Calculated properties

perovskite CaTiO3 with 1 Nd for Ca and 1 Al for Ti in 8 formula units, one quasi-random cell, stress-free, space group P1, pseudocubic axes a ≤ b ≤ c by PBEsol on r2SCAN+rVV10 geometries (remark: not checked against measurements) → mean Z*aa(O) -2.98 e, average Born effective charge of O along the b axis -3.00 e, Born effective charge along c averaged over all O ions -2.97 e